{"compound": "P-doped Ge (Fd-3m, 3.12 at.% substitutional P, 1.4×10²¹ cm⁻³)", "system": "neutral dopants in a periodic supercell, undoped r2SCAN lattice parameters, without SOC, CBM taken at L", "method": "HSE06 on r2SCAN geometries", "remark": "not checked against measurements", "EV(doped) − EV(undoped) with the host cores aligned [eV]": -0.112, "remaining spectral weight at the top of the valence band [%]": 97, "phosphorus character of the valence band edge [%]": 2.4, "doping-induced conduction band edge shift (aligned at the host cores) [eV]": -0.160, "unfolded spectral weight of the conduction band minimum [%]": 96, "fraction of the conduction band edge state on phosphorus [%]": 4.1}
{"compound": "SnO2 (P42/mnm) with Mo on 6.25% of the Sn sites (1.7×10²¹ cm⁻³)", "system": "periodic array of neutral dopants, at the undoped r2SCAN lattice, no spin-orbit coupling", "method": "LAK on r2SCAN geometries", "remark": "not checked against measurements", "EV(doped) − EV(undoped) with the host cores aligned [eV]": 0.005, "remaining spectral weight at the top of the valence band [%]": 100, "molybdenum character of the valence band edge [%]": 0.0, "minority-spin VBM minus majority-spin VBM [eV]": 0.009, "doping-induced conduction band edge shift (aligned at the host cores) [eV]": 0.219, "unfolded spectral weight of the conduction band minimum [%]": 94}
{"compound": "Ge (Fd-3m) doped with 1.85 at.% substitutional Bi (8.1×10²⁰ cm⁻³)", "system": "neutral dopants in a periodic supercell, undoped r2SCAN lattice parameters, without SOC, CBM taken at L", "method": "TASK on r2SCAN geometries", "remark": "not checked against measurements", "EV(doped) − EV(undoped) with the host cores aligned [eV]": -0.037, "remaining spectral weight at the top of the valence band [%]": 99, "bismuth character of the valence band edge [%]": 3.0, "doping-induced conduction band edge shift (aligned at the host cores) [eV]": -0.102, "unfolded spectral weight of the conduction band minimum [%]": 95, "fraction of the conduction band edge state on bismuth [%]": 4.0}
{"compound": "sulfur-doped GaAs (F-43m) with a dopant concentration of 8.1×10²⁰ atoms/cm³ (3.7% of the arsenic replaced)", "system": "periodically doped with neutral impurities, r2SCAN cell parameters from before doping, excluding SOC", "method": "HSE06 on r2SCAN geometries", "remark": "not checked against measurements", "EV(doped) − EV(undoped) with the host cores aligned [eV]": -0.087, "remaining spectral weight at the top of the valence band [%]": 97, "sulfur character of the valence band edge [%]": 1.1, "doping-induced conduction band edge shift (aligned at the host cores) [eV]": -0.304, "unfolded spectral weight of the conduction band minimum [%]": 73, "fraction of the conduction band edge state on sulfur [%]": 6.2}